DFT results

Q: What does r²SCAN on r²SCAN+rVV10 geometries give for a Si atom (in Cl2HSi; bonded to H and 2 Cl, and to 3 Cu of the surface) of reacted SiHCl3 (split into Cl2HSi (on Cu) and Cl (on Cu)) on bare Cu(111) surface (1.14 nm⁻² coverage) (remark: other products may be lower)?
A: The ground-state Bader charge of Si is 1.91 e, the atoms-in-molecules (AIM) charge on Si with the core vacancy present and its charge counted is 1.06 e and the screening electrons gained by the adsorbate with the core hole (Bader count, which overstates charge transfer) is 1.03.

Task: estimate the RPBE//rev-vdW-DF2 result for Mo(CH<sub>2</sub>CHCH<sub>2</sub>)(ads) → Mo(ads) + CH<sub>2</sub>CHCH<sub>2</sub>(ads) on Mo(111).
Answer: activation barrier relative to the adsorbed reactant 0.73 eV

Task: estimate the HSE06 result for Fe<sub>Al</sub> in Al<sub>2</sub>MgO<sub>4</sub> spinel (atoms exchanged with reservoirs of the pure elements) (remark: a hybrid suits this metal reservoir poorly; not checked against measurements).
Answer: defect formation enthalpy with the Fermi energy at midgap 3.81 eV, q minimizing the formation energy E<sub>f</sub>(q) at E<sub>F</sub> = E<sub>g</sub>/2 above the VBM 0.00 e, defect formation energy at the valence band maximum (q = +2) 1.84 eV, defect formation energy at the valence band maximum (q = +1) 2.30 eV, defect formation energy at the valence band maximum (q = 0) 3.81 eV and defect formation energy at the valence band maximum (q = -1) 8.10 eV

Task: estimate the RPBE result for Re<sub>Ni</sub> in B2 AlNi [No. 221] (remark: not checked against measurements).
Answer: one third of the trace of the isotropic elastic dipole tensor, Tr(P)/3 (positive if the defect expands the lattice) 5.6 eV

Task: estimate the optB88-vdW//rev-vdW-DF2 result for the reaction Ti(CH3CH(CH3)O)3(CH3C(CH3)O)* → Ti(CH3CH(CH3)O)3* + CH3C(CH3)O* on Al-terminated Al3Ti(110) (remark: this method puts whole depositions too far uphill).
Answer: ΔE<sub>rxn</sub> (species adsorbed separately) 0.63 eV

Q: What does LC-ωPBE-D3(BJ)/SMD//B3LYP-D4 give for the aqueous cleavage of the Al-O bond of [Al(OH)3-OSi(OH)3]⁻ (a cluster model of a silicate of Al) by HF with H3O⁺ (3 additional explicit water molecules, 1 M preassociated etchant, incoming ligand binds to the metal first) (remark: this method missed its lab check; the metal has fewer neighbors than in many solids, so may react far more easily than its film; the metal may hold too few waters; ωB97M-V's barriers on metals are below measured ones; forms with a further bridge, which can be much lower, were left out)?
A: The Gibbs free energy barrier at 25 °C (largest rise from the reactants or any preceding minimum) is 46.0 kJ mol⁻¹ and the log10(k<sub>Eyring</sub>/s⁻¹) per bond at 25 °C with 1 mol/L pre-associated etchant is 4.7.

Task: estimate the HSE06 on r²SCAN geometries result for an O atom (bonded to 2 In and 2 Zn; 2.39 Å from the defect) at an O vacancy holding one H (charge -1; as H on metal; the missing O was bonded to 1 In and 2 Zn; nearest metals Zn at 1.6 Å, Zn at 1.9 Å, In at 2.0 Å, Zn at 3.0 Å and Zn at 3.1 Å) in amorphous indium gallium zinc oxide with an atomic ratio of In:Ga:Zn = 1:1:2 (remark: such values missed their lab check; a learned potential made the glass; it may ionize in a larger cell; metals trap two of the electrons, and in HSE06 such forms are almost never as stable as charge +1).
Answer: ¹⁷O QCC (C_Q) -2.32 MHz

Task: estimate the r²SCAN result for an O atom in an interstitial site at the Σ11 (113) symmetric tilt grain boundary with tilt axis [1-10] in fluorite CoSi<sub>2</sub> (lowest-energy site, one solute atom per 0.94 nm²).
Answer: distance between the oxygen solute and its closest silicon neighbor 1.69 Å, distance between the oxygen solute and its closest cobalt neighbor 1.92 Å, Bader charge of the O solute -1.64 e and site volume of the O solute from Voronoi tessellation 11.8 Å³

Task: estimate the r²SCAN result for polar orthorhombic (Pca21) Hf0.5Zr0.5O2 with Ti on 6.25% of the cation sites ((001) film at -3% biaxial strain, one quasi-random Hf15Zr15Ti2O64 cell) (remark: not checked against measurements).
Answer: orientationally averaged static dielectric constant, clamped cell 22.9, static relative permittivity ε<sub>r</sub> along the film normal at constant strain 24.9, ε<sub>∞</sub> (mean) 5.03, static relative permittivity ε<sub>r</sub> along the long axis a at constant strain 20.1, clamped static relative permittivity along b 23.7 and static dielectric constant along the polar c axis at fixed strain 24.9

Q: What does B3LYP-D4/C-PCM with no outer waters give for [CrO<sub>2</sub>(OH)<sub>2</sub>] dissolved in water (singlet tetrahedral complex)?
A: The Cr–oxo bond length is 1.567 Å and the Cr–O(hydroxo) bond length is 1.745 Å.

Task: estimate the RPBE//rev-vdW-DF2 result for RuCl adsorbed on Al-terminated RuAl(100) precovered with 5.6 C per nm² (lateral cell area: 1.07 nm²) (remark: the same calculation in rev-vdW-DF2 missed its lab check on clean surfaces; the surface itself rearranges; the layer rearranges into a higher form than its reference, and a lower one may exist).
Answer: formation energy with Ru(s), HCl(g) and H<sub>2</sub>(g) as reference states -1.16 eV and change in adsorbate binding energy from the clean surface (positive = weakened, negative = strengthened) -0.50 eV

Task: estimate the transition-state theory on rev-vdW-DF2//r²SCAN+rVV10 result for the etch step (*Si)SiI3 → *SiI + SiI2(g) (SiI2 leaving) on H-Si(111) surface with each top Si atom singly terminated (1.15 nm² slab model) (remark: r2SCAN+rVV10 missed its lab check on barriers).
Answer: log (base 10) of the elementary rate constant for barrier crossing, in 1/s, at a temperature of 25 °C -8.2, log (base 10) of the elementary rate constant for barrier crossing, in 1/s, at a temperature of 250 °C 0.9 and log (base 10) of the elementary rate constant for barrier crossing, in 1/s, at a temperature of 600 °C 5.7